Simulation summary

VZr₂F₁₁ (Ibam, no. 72) was studied in PBE+U, where its lattice constant a equals 7.885 Å, its lattice constant b equals 9.719 Å and its lattice constant c equals 10.37 Å.
BiAsSe2Te (R3m) was studied in PBE, where its mean electron mass equals 0.12 electron masses.